First-principles data

r2SCAN+rVV10 run on pristine Rh(111), C atom (bonded to 3 H and N; one of 4 alike) of intact adsorbed SiMe2(NMe2)2, θ = 1.01 nm⁻² finished: minimum bond distance r_min(C–H) = 1.09 Å, d_max(C–H) = 1.10 Å, C-N bond distance = 1.48 Å, vertical distance above the highest heavy atom of the adsorbate-free surface = 2.8 Å
r2SCAN+rVV10 run on InGaZnO4 (amorphous, 6.9 surface OH per nm²), C atom (in C10H14InO4; bonded to 3 H and C; one of 4 alike) of the adsorbed product of the step O-H* + In(acac)3 → O-In(acac)2* + Hacac, θ = 0.86 nm⁻² (remark: one small patch, and a learned potential made the glass; the surface is metastable, as it has a lower form; the product may have lower forms) finished: minimum bond distance r_min(C–H) = 1.09 Å, d_max(C–H) = 1.10 Å, d(C–C) = 1.50 Å, vertical distance above the highest heavy atom of the adsorbate-free surface = 2.4 Å
r2SCAN+rVV10 run on O-covered Mo(110) (0.50 ML, threefold sites, 2×1), C atom (bonded to 3 H and N; one of 8 alike) of intact adsorbed Zr(NMe2)4, θ = 0.89 nm⁻² (remark: partly dissociated, with a bond stretched by over 18%) finished: minimum bond distance r_min(C–H) = 1.09 Å, d_max(C–H) = 1.10 Å, C-N bond distance = 1.48 Å, vertical distance above the highest heavy atom of the adsorbate-free surface = 1.9 Å
r2SCAN+rVV10 run on hydroxylated α-cristobalite SiO2(101) (single silanols, 4.9 OH/nm²), C atom (in a molecule with no bond to the surface; bonded to 2 H, O and C) of intact adsorbed SiMe3(OEt), θ = 0.61 nm⁻² finished: minimum bond distance r_min(C–H) = 1.09 Å, d_max(C–H) = 1.10 Å, C-O bond distance = 1.44 Å, d(C–C) = 1.51 Å, vertical distance above the highest heavy atom of the adsorbate-free surface = 1.8 Å
r2SCAN+rVV10 run on bare Ru(0001), C atom (bonded to 3 H and C; one of 2 alike) of intact adsorbed acetone, coverage 0.99 per nm² finished: minimum bond distance r_min(C–H) = 1.09 Å, d_max(C–H) = 1.10 Å, d(C–C) = 1.50 Å, vertical distance above the highest heavy atom of the adsorbate-free surface = 2.9 Å
r2SCAN+rVV10 run on Si(100)-(2×1), with one OH and one H on each dimer, and every OH on the same side of the row, C atom (in C6H10; bonded to 2 H and 2 C; one of 2 alike) of reacted 3-hexyne (inserted into a surface Si-Si bond), coverage 0.85 per nm² (remark: other products may be lower) finished: minimum bond distance r_min(C–H) = 1.09 Å, d_max(C–H) = 1.10 Å, lower end of the C–C bond-length range = 1.52 Å, d_max(C–C) = 1.53 Å, vertical distance above the highest heavy atom of the adsorbate-free surface = 1.4 Å
r2SCAN+rVV10 run on clean monoclinic HfO2(001) surface, C atom (in C5H7O2; bonded to 3 H and C; one of 2 alike) of reacted acetylacetone (enol) (split into C5H7O2 (on Hf) and H (on O)), θ = 0.95 nm⁻² (remark: the surface is metastable, as it has a lower form; other products may be lower) finished: minimum bond distance r_min(C–H) = 1.09 Å, d_max(C–H) = 1.10 Å, d(C–C) = 1.48 Å, vertical distance above the highest heavy atom of the adsorbate-free surface = 2.4 Å
r2SCAN+rVV10 run on clean NiAl(110) surface, C atom (bonded to 3 H and N; one of 6 alike) of intact adsorbed SiH(NMe2)3, θ = 1.08 nm⁻² (remark: at best metastable, as a reacted form is lower) finished: minimum bond distance r_min(C–H) = 1.09 Å, d_max(C–H) = 1.10 Å, C-N bond distance = 1.48 Å, vertical distance above the highest heavy atom of the adsorbate-free surface = 3.0 Å